Q: What does r2SCAN+rVV10 give for C2 Ni$_{5}$Ge$_{3}$(001) deposited on F$\bar{4}$3m AlP(110)?
A: The shortest distance across is 2.14 Å and the interface dipole is -0.121 eV.

Task: estimate the r2SCAN+rVV10 with HSE06 band edges result for R3m RbIO$_{3}$(11$\bar{2}$0) on an I$\bar{4}$2d CuInSe$_{2}$(101) substrate.
Answer: valence offset (film less substrate) -2.36 eV and conduction offset (film less substrate) 0.482 eV

Task: estimate the r2SCAN+rVV10 result for Fm-3m Al(110) on Fm-3m LaH2(110), fit 3.
Answer: work of separation 1.50 J/m², shortest distance across 1.93 Å and contact potential 2.52 eV

Task: estimate the r2SCAN+rVV10 with HSE06 band edges result for the P6$_{3}$/mmc Ti$_{2}$GaN(0001)/I$\bar{4}$2d CuAlS$_{2}$(101) interface (remark: this method failed a lab check: a barrier's change between two metals on one substrate).
Answer: electron barrier 1.33 eV and hole barrier 1.80 eV